Hf1 Pt1 Se2 Te2 (space group C2/m) | PET-MAD-S 1.6 (machine-learned potential) (remark: doubtful: it includes the strain energy of another functional's geometry) | ΔEf: -0.78 eV/atom
Al1 Ga1 In1 P3 (space group P3m1), keeping the InGaAlAs3 lattice | PBE0 | computed minimum vertical band gap: 1.982 eV
Bi4 S1 Sc5 (space group I4/mmm) | HSEsol | volume: 24.4 Å³ per atom
Ba2 Fe1 O6 Sr1 (space group I4/m) | r2SCAN meta-GGA | computed energy band gap: 0.00 eV
Au2 Ba4 C1 N1 Rh2 (space group I4/mmm) | MACE-MPA-0 (machine-learned potential) | ΔEf: -0.41 eV/atom
Zn2Cd2S2SeTe (space group Fmm2) | PBE0 | computed energy band gap: 2.40 eV
Na1 Se4 Ti1 (space group P21/c), (010) in-plane biaxial strain of +2% | DFT (PBEsol) (remark: without LO-TO splitting) | highest phonon wavenumber at q = 0 (without LO–TO splitting): 328 cm^-1
Hf2 S2 Se4 Sn1 (space group P3m1), at 1 gigapascals | HSE06+D3 | volume: 23.9 Å³ per atom
Ni1 Si1 Zr1 (space group P63mc) | DFT (PBEsol) | computed energy band gap: 0.00 eV
D019 Co3Pt (space group P63/mmc), magnetic configuration: parallel | PBEsol+SOC | DOS near EF (about ±0.2 eV): 0.770 states/eV per atom | maximum site-projected spin moment: 1.728 μB | largest absolute orbital contribution to an atom's magnetic moment: 0.076 μB
titanium nitride bromide (TiNBr) (space group R-3m), keeping the ZrNBr lattice | DFT-LDA | C11: 96.41 GPa | C12: 15.48 GPa | C33: -0.35 GPa | C44: 7.28 GPa
Hf1 O6 Ti1 Zr1 (space group P3m1) | r2SCAN meta-GGA | hole effective mass (harmonic mean over directions): 0.712 m0
Co1 Ge2 Mn3 V2 (space group R3m) | DFT (PBEsol) | bulk modulus K: 253 GPa
C14H10N4O4 (space group P-1), -2.4% uniaxial strain along [100], other dimensions held | DFT-LDA | electron effective mass: 3.32 m0
barium fluosilicate (BaSiF6) (space group Fm-3m) | HSE06+BSE | ground-state direct-exciton binding energy: 2.058 eV | RI at 589 nm (incl. excitons): 1.348
Br2 I1 K1 (space group R-3m) | DFT (PBEsol) (remark: without LO-TO splitting) | highest phonon wavenumber at q = 0 (without LO–TO splitting): 164 cm^-1